First-principles data

Q: What does r²SCAN with HSE06 band edges give for Br on O's site in rhombohedral BaTiO3 (R3m) (remark: a further charge may be stable; this method missed its lab check)?
A: The most positive stable charge is 1 e and the lowest stable defect charge state is 0.00 e.

Task: estimate the r²SCAN with HSE06 band edges result for a Pd atom occupying a Mg lattice site in ordered Mg0.125Zn0.875Se (F-43m) (atomically ordered alloy).
Answer: most positive stable charge 1 e and lowest stable defect charge state -1 e

Q: What does DFT-HSE06 give for a Rh atom occupying a Cd lattice site in ordered Mg0.75Cd0.25Te (P-43m) (atomically ordered alloy)?
A: The most positive stable charge is 1 e and the lowest stable defect charge state is -1 e.

Q: What does DFT-HSE06 give for a Cd atom occupying a Hf lattice site in ordered Hf0.5Zr0.5O2 (Cmmm)?
A: The most positive stable charge is 2 e and the lowest stable defect charge state is -2 e.

Q: What does DFT-HSE06 give for Pt in an interstitial position in stibnite (Sb2S3) (remark: a further charge may be stable; a lower state may be missing; this method missed its lab check)?
A: The most positive stable charge is 4 e and the lowest stable defect charge state is -2 e.

Task: estimate the DFT-HSE06 result for a Ge atom occupying an As lattice site in ordered In0.25Al0.75As (P-43m) (atomically ordered alloy) (remark: a charge may not be stable; not checked against measurements).
Answer: most positive stable charge 1 e

Q: What does DFT-HSE06 give for gallium atom replacing molybdenum in a free-standing 2H-MoTe2 monolayer?
A: The stable charge state, max. is 1 e and the lowest thermodynamically stable charge state is -2 e.

Task: estimate the r²SCAN with HSE06 band edges result for a Si atom occupying an Al lattice site in ordered Ga0.25Al0.75P (P-43m) (atomically ordered alloy) (remark: this method missed its lab check).
Answer: most positive stable charge 1 e and lowest stable defect charge state 0.00 e

Task: estimate the r²SCAN+rVV10 with HSE06 band edges result for interstitial O in GaAlSb2 (P-4m2) (an ordered alloy) (remark: a lower state may be missing).
Answer: most positive stable charge 0.00 e and lowest stable defect charge state -2 e

Q: What does r²SCAN with HSE06 band edges give for La on Nb's site in B-Nb2O5 (C2/c) (remark: a further charge may be stable)?
A: The most positive stable charge is 2 e and the lowest stable defect charge state is -2 e.

Q: What does DFT-HSE06 give for a Mn atom occupying a Sr lattice site in tausonite (SrTiO3) (remark: the carriers may be the host's own; a charge may not be stable; this method missed its lab check)?
A: The most positive stable charge is 3 e.

Task: estimate the r²SCAN with HSE06 band edges result for Ir on Al's site in Ga3AlP4 (P-43m) (an ordered alloy) (remark: a further charge may be stable).
Answer: most positive stable charge 2 e

Task: estimate the DD-RSH-CAM result for a Ta atom occupying a Ge lattice site in ordered GeSe0.75S0.25 (P-1) (ordered alloy, Wyckoff 2i, site coordination 1 S + 2 Se, d_avg = 2.53 Å) (remark: a charge may not be stable).
Answer: most positive stable charge 3 e and lowest stable defect charge state -2 e

Task: estimate the DFT-HSE06 result for interstitial As in rhombohedral Bi2Se3 (R-3m) (remark: a lower state may be missing; a further charge may be stable; this method missed its lab check).
Answer: most positive stable charge 3 e

Q: What does DFT-HSE06 give for Mn on Sb's site in rhombohedral Sb2Te3 (R-3m) (remark: a further charge may be stable; this method missed its lab check)?
A: The most positive stable charge is 0.00 e and the lowest stable defect charge state is -1 e.

Q: What does DFT-HSE06 give for a Pt atom occupying a C lattice site in Si2CN4 (Aea2)?
A: The most positive stable charge is 1 e.